* monoclinic N6 Ta3 Ti1 [No. 11], face: (3 0 -1): r²SCAN γ_(30−1) for the most stable termination 0.65 J/m², work function Φ of the (30−1) surface (lowest-energy termination) 5.07 eV